When AgAu4Sn in C2/m is calculated with PBEsol, the ΔE$_{f}$ is -0.08 eV per atom.

When $\mathrm{Hf_{Ca}}$ in rhombohedral Ba$_{3}$CaAu in R$\bar{3}$m (on 1 of 7 sublattice sites) is calculated with r²SCAN, the a is 9.065 angstrom, the unit-cell edge length c is 11.14 angstrom, the average distance from the dopant site to its 12 nearest neighbors is 4.341 angstrom and the relative variation of the volume per atom is -1.933 %.